Calculated properties

| Formula | System | Theory | Remark | Result |
|---|---|---|---|---|
| clean Cu(111) surface | reaction Ru(tmm)(CO)3 → Ru(tmm)(CO)2* + CO* (Ru(tmm)(CO)3 = tricarbonyl(trimethylenemethane)ruthenium) at a full inhibitor layer of ethanol (bound by EtOH → C2H5O* + ½ H2; 4.7 per nm²), cell footprint 1.48 nm², gas pressure set to 10 Pa | transition-state theory on optB88-vdW//r2SCAN+rVV10 | not checked against measurements; the inhibitors move aside, over an unknown barrier; the product can fall back, so it assumes a further step that takes 1 s; the top may be a constrained point on the way into the layer; with estimated vibrations | log10 of the net rate per site in s⁻¹ at 150 °C, ignoring competing reactions -19.9; log10 of the net rate per site in s⁻¹ at 250 °C, ignoring competing reactions -18.6; log10 of the net rate per site in s⁻¹ at 350 °C, ignoring competing reactions -17.7 |
| amorphous Si3N4 with 4.3 NH2 and 4.3 NH per 100 Å² of surface | reaction N-H* + MoCp2H2 → N-MoH(C5H5)2* + H2 (MoCp2H2 = bis(cyclopentadienyl)dihydridomolybdenum) at a full inhibitor layer of acetylacetone (enol) (bound by Hacac + NH2* → C5H7O2* + NH3; 3.4 per nm²), less one molecule per cell,, cell footprint 1.16 nm², gas pressure set to 10 Pa | transition-state theory on rev-vdW-DF2//r2SCAN+rVV10 | not checked against measurements; a spectator ligand has slipped on or left its metal; an unconfirmed saddle; its edge-sharing tetrahedra may be unusually reactive; one patch of a glass that a learned potential made; the separated products may be too high; the slab has a lower form; with estimated vibrations | log10 of the net rate per site in s⁻¹ at 150 °C, ignoring competing reactions -32.8; log10 of the net rate per site in s⁻¹ at 250 °C, ignoring competing reactions -26.9; log10 of the net rate per site in s⁻¹ at 350 °C, ignoring competing reactions -22.8 |
| amorphous SiO2 with 4.1 OH per nm² | reaction Ru(tmm)(CO)3 → Ru(tmm)(CO)2* + CO (Ru(tmm)(CO)3 = tricarbonyl(trimethylenemethane)ruthenium) at a full inhibitor layer of pivalic acid (bound by tBuCOOH + OH* → C5H9O2* + H2O; 2.8 per nm²), 1.45 nm² cell, gas at 10 Pa | transition-state theory on ωB97M-V//r2SCAN+rVV10 | not checked against measurements; one patch of a glass that a learned potential made; the slab has a lower form; with estimated vibrations | log10 of the net rate per site in s⁻¹ at 150 °C, ignoring competing reactions -20.8; log10 of the net rate per site in s⁻¹ at 250 °C, ignoring competing reactions -17.2; log10 of the net rate per site in s⁻¹ at 350 °C, ignoring competing reactions -14.7 |
| amorphous Al2O3 with 7.2 OH per nm² | reaction O-[C6H15Si]* + MoCl5 → O-MoCl4* + [C6H15Si]Cl at a full inhibitor layer of butyl(dimethylamino)dimethylsilane (bound by SiMe2(nBu)(NMe2) + H* → SiC6H15* + C2H7N; 2.7 per nm²), less one molecule per cell,, 1.11 nm² cell, gas at 10 Pa | transition-state theory on rev-vdW-DF2//r2SCAN+rVV10 | not checked against measurements; from a constrained structure, not a true saddle; one patch of a glass that a learned potential made; the reference layer relaxed to a lower form; the slab has a lower form; the true top may be higher; with estimated vibrations | log10 of the net rate per site in s⁻¹ at 250 °C, ignoring competing reactions -11.1; log10 of the net rate per site in s⁻¹ at 400 °C, ignoring competing reactions -9.0; log10 of the net rate per site in s⁻¹ at 550 °C, ignoring competing reactions -7.6 |